[r²SCAN+SOC] AlGaSeTe3Zn (P1): formation energy = -0.6 eV per atom
[HSE06] Ca2O3V (C2/m): formation energy = -2.8 eV per atom
[PBEsol] AuFRb2 (R-3m): formation energy = -1.3 eV per atom
[PBEsol] NbO4Y (I4_1/amd): formation energy = -3.2 eV per atom
[PET-OMat-S (machine-learned potential)] Ti4PtAg (P4/mmm): formation energy = -0.4 eV per atom
[r2SCAN] Ag4Co (I4/m): formation energy = 0.2 eV per atom
[HSE06] Mg2Pt3Sc2 (R-3m) (remark: doubtful: it includes the strain energy of another functional's geometry): formation energy = -1.1 eV per atom
[SevenNet-0 (machine-learned potential)] Cu2InO4 (I4_1/a): formation energy = -0.9 eV per atom